Computed values

We ran r²SCAN+U+rVV10 on TlVHBr2 in Amm2, No. 38 and found that its maximum atomic magnetic moment μ_max is 1.88 μB, its μ0M is 0.00 T and its energy by which FM order is favored over the best competing order is -202 meV per magnetic atom. When Ta8CoTe in C2/m, No. 12 is calculated with r²SCAN+rVV10, the magnetic moment per atom is 0.00 μB/atom. When Cs2BaI4 in Cc is calculated with r²SCAN+rVV10, the ρ_calc is 4.62 g/cm³, the decomposition energy ΔEd (compound minus competing phases) is 12 meV atom⁻¹ and the E_coh is 3.29 eV/atom. Experimentally, Cs2BaI4 (phase not stated) has a density of 4.5 g/cm³ (Eu-doped). We ran PBE on Zr4Ta3C5H4 in P-3m1, No. 164 and found that its average volume per atom is 10.8 Å3/atom.